formula & symmetry & case & functional & remark & result \\
\hline
ZnInGaO4 & R3m & Br on O's site, ordered model, (1 Ga + 3 Zn)-coordinated O site, charge +1, no free-carrier scattering, 1e20 defects/cm³, averaged over directions & HSE06 (partly with r2SCAN force constants) + T-matrix and Boltzmann transport & the same calculation in r2SCAN missed its lab check on dopants that give free carriers; the defect's scattering is probably a little low; the real, disordered material conducts heat much less well & lattice thermal conductivity at 300 K (with only the defect's force-constant change) 20.5 W/(m K) \\
β-Ga$_2$O$_3$ & C2/m, no. 12 & $\mathrm{Ni_{i}}$ center, charge state +2, 2 unpaired electrons, free-carrier scattering neglected, directionally averaged & HSE06 (partly with r2SCAN force constants) + T-matrix and Boltzmann transport & the same calculation in r2SCAN missed its lab check on dopants that give free carriers; the defect's scattering is probably a little low; leaves out scattering by the defect's spin or reorientation & lattice thermal conductivity at 300 K (1e17 defects/cm³) 16.2 W/(m K); lattice thermal conductivity at 300 K (1e18 defects/cm³) 16.2 W/(m K); lattice thermal conductivity at 300 K (1e19 defects/cm³) 15.6 W/(m K); lattice thermal conductivity at 300 K (1e20 defects/cm³) 12.4 W/(m K); lattice thermal conductivity at 300 K (1e21 defects/cm³) 6.69 W/(m K) \\
bixbyite In$_2$O$_3$ & Ia-3, no. 206 & $\mathrm{Sc_{In}}$ center, In site with C2 symmetry, charge state +2, free-carrier scattering neglected, defect concentration 1 × 10²⁰ cm⁻³ & r2SCAN + T-matrix and Boltzmann transport & this method missed its lab check on dopants that give free carriers; the defect's scattering is probably a little low & lattice thermal conductivity at 300 K (free paths limited by boundaries to 20 nm) 3.38 W/(m K); lattice thermal conductivity at 300 K (free paths limited by boundaries to 100 nm) 5.53 W/(m K); lattice thermal conductivity at 300 K (free paths limited by boundaries to 1000 nm) 9.32 W/(m K) \\
4H-SiC & P63mc & Pd on C's site, 4H polytype, hexagonal (h) C site, neutral, 1e20 defects/cm³, averaged over directions & HSE06 (partly with r2SCAN force constants) + T-matrix and Boltzmann transport & the same calculation in r2SCAN missed its lab check; from a small supercell, whose images affect the defect strongly & lattice thermal conductivity at 300 K (free paths limited by boundaries to 20 nm) 23.9 W/(m K); lattice thermal conductivity at 300 K (free paths limited by boundaries to 100 nm) 47.0 W/(m K); lattice thermal conductivity at 300 K (free paths limited by boundaries to 1000 nm) 71.5 W/(m K) \\